YAl3N4 (Pm-3m) by rSCAN → mean electron mass 0.27 m_e